When Y₃Pd₂₀Ge₆ in Fm3̄m, cubic is calculated with r2SCAN meta-GGA, the ε″ (interband, 0.5 eV) is 69, the ε″ (interband, 0.75 eV) is 36, the ε″ (interband, 1 eV) is 37, the ε″ (interband, 1.25 eV) is 36, the ε″ (interband, 1.5 eV) is 27 and the ε″ (interband, 2 eV) is 11.
We ran r2SCAN meta-GGA on Ca₃Au₉Zn₂ in Immm, orthorhombic and found that its ε″ (interband, 0.5 eV) is 45, its ε″ (interband, 0.75 eV) is 42, its ε″ (interband, 1 eV) is 42, its ε″ (interband, 1.25 eV) is 33, its ε″ (interband, 1.5 eV) is 22 and its ε″ (interband, 2 eV) is 13.
We ran r2SCAN+rVV10 on BaIrGeBi in P4/nmm, tetragonal and found that its ε″ (interband, 0.5 eV) is 15, its ε″ (interband, 0.75 eV) is 6.1, its ε″ (interband, 1 eV) is 13, its ε″ (interband, 1.25 eV) is 14, its ε″ (interband, 1.5 eV) is 16 and its ε″ (interband, 2 eV) is 11.
We ran r2SCAN meta-GGA on YZr5 in Amm2 and found that its ε″ (interband, 3 eV) is 15 and its ε″ (interband, 5 eV) is 6.8.
We ran r2SCAN meta-GGA on La₃Nb₂P₂N₄ in I4/mmm, tetragonal and found that its ε″ (interband, 0.5 eV) is 1.9, its ε″ (interband, 0.75 eV) is 2.2, its ε″ (interband, 1 eV) is 2.8, its ε″ (interband, 1.25 eV) is 4.8, its ε″ (interband, 1.5 eV) is 5.1 and its ε″ (interband, 2 eV) is 10.
We ran r2SCAN meta-GGA on Y3Ru3Zn8 in Immm and found that its ε″ (interband, 3 eV) is 9.3 and its ε″ (interband, 5 eV) is 7.0.
When ScCo₂SiC in Cmcm, orthorhombic is calculated with r2SCAN meta-GGA, the ε″ (interband, 0.5 eV) is 35, the ε″ (interband, 0.75 eV) is 27, the ε″ (interband, 1 eV) is 27, the ε″ (interband, 1.25 eV) is 27, the ε″ (interband, 1.5 eV) is 19 and the ε″ (interband, 2 eV) is 21.
We ran r2SCAN meta-GGA on MgZr₃Rh₄ in R3̄m, rhombohedral and found that its ε″ (interband, 0.5 eV) is 53, its ε″ (interband, 0.75 eV) is 27, its ε″ (interband, 1 eV) is 17, its ε″ (interband, 1.25 eV) is 16, its ε″ (interband, 1.5 eV) is 15 and its ε″ (interband, 2 eV) is 11.
When TiTaWRh in F4̄3m, cubic is calculated with r2SCAN meta-GGA, the ε″ (interband, 3 eV) is 23 and the ε″ (interband, 5 eV) is 13.
We ran r2SCAN meta-GGA on Ca₂Pd₄ZnGe₃ in P4̄m2, tetragonal and found that its ε″ (interband, 0.5 eV) is 70, its ε″ (interband, 0.75 eV) is 46, its ε″ (interband, 1 eV) is 31, its ε″ (interband, 1.25 eV) is 21, its ε″ (interband, 1.5 eV) is 19 and its ε″ (interband, 2 eV) is 10.
We ran r2SCAN meta-GGA on Sr₄PtAg in P4/mmm, tetragonal and found that its ε″ (interband, 3 eV) is 1.4 and its ε″ (interband, 5 eV) is 4.9.
We ran r2SCAN meta-GGA on CuAuZnAl in F4̄3m, cubic and found that its ε″ (interband, 3 eV) is 14 and its ε″ (interband, 5 eV) is 4.7.
We ran r2SCAN meta-GGA on SrRh₄Sb₂ in P4₂/mnm, tetragonal and found that its ε″ (interband, 0.5 eV) is 42, its ε″ (interband, 0.75 eV) is 31, its ε″ (interband, 1 eV) is 35, its ε″ (interband, 1.25 eV) is 34, its ε″ (interband, 1.5 eV) is 30 and its ε″ (interband, 2 eV) is 23.
When Ca₃ZnAl in Cmcm, orthorhombic is calculated with r2SCAN meta-GGA, the ε″ (interband, 0.5 eV) is 53, the ε″ (interband, 0.75 eV) is 37, the ε″ (interband, 1 eV) is 25, the ε″ (interband, 1.25 eV) is 20, the ε″ (interband, 1.5 eV) is 14 and the ε″ (interband, 2 eV) is 7.5.
When CaRu₂Al₂B in P4/mmm, tetragonal is calculated with r2SCAN meta-GGA, the ε″ (interband, 0.5 eV) is 26, the ε″ (interband, 0.75 eV) is 22, the ε″ (interband, 1 eV) is 20, the ε″ (interband, 1.25 eV) is 16, the ε″ (interband, 1.5 eV) is 11 and the ε″ (interband, 2 eV) is 9.6.
We ran r2SCAN meta-GGA on ScPtGaGe in Amm2, orthorhombic and found that its ε″ (interband, 0.5 eV) is 38, its ε″ (interband, 0.75 eV) is 27, its ε″ (interband, 1 eV) is 25, its ε″ (interband, 1.25 eV) is 31, its ε″ (interband, 1.5 eV) is 29 and its ε″ (interband, 2 eV) is 23.